| Compound | Case | Method | Remark | Onset of the O K-edge absorption (where the cross-section reaches 0.25 Mb) [eV] | Centroid of the O K-edge absorption (over 528 to 548 eV) [eV] | Peak energy of the O K-edge absorption (1st of 3 peaks) [eV] | Peak energy of the O K-edge absorption (2nd of 3 peaks) [eV] | Peak energy of the O K-edge absorption (3rd of 3 peaks) [eV] |
|---|---|---|---|---|---|---|---|---|
| InGaZnO<sub>4</sub> in the amorphous state | O atom (neighbours Zn at 2.09 Å (which has 3 O), In at 2.10 Å (6 O), In at 2.25 Å (5 O), In at 2.33 Å (6 O); 2.57 Å from the defect) at an O vacancy (charge 0; the missing O was bonded to 1 In, 1 Ga and 2 Zn; nearest metals Zn at 1.5 Å, Ga at 2.0 Å, Zn at 2.3 Å, In at 2.9 Å and Ga at 3.3 Å), broadening = 1 eV, energy calibrated to expt. ZnO peak | LAK with a full core hole on r2SCAN geometries | such values missed their lab check; a learned potential made the glass | 531.33 | 538.02 | 532.9 | 535.4 | 539.7 |